Computed values

Task: estimate the HSE03 result for tetragonal RbAlF₂Cl₂ (P4/mmm, no. 123).
Answer: mean atomic volume 19 A^3/atom

Task: estimate the DFT (PBEsol) result for orthorhombic Sc₆Au₅Ga (Cmmm, no. 65).
Answer: mean atomic volume 19 A^3/atom